| Crystal | Space group | System | Functional | Result |
|---|---|---|---|---|
| NaTaI6 | C2/m | +2% equibiaxial strain in (010) | HSE06+D3 | longest distance from Na to its first shell of neighbours 3.498 Å; strain normal to the (010) plane -0.982 % |
| Na2NiO2 | Immm | -1.5% equibiaxial strain in (100) | r²SCAN | longest distance from Na to its first shell of neighbours 2.275 Å; strain normal to the (100) plane 0.437 % |